First-principles data

[rVV10] PNO2Cl6 in C2/m (remark: doubtful): conduction-band effective mass = 8.41 mₑ
[DFT (r2SCAN)] calcium lanthanum tantalum oxide Ca2LaTaO6 in R-3: conduction-band effective mass = 0.78 mₑ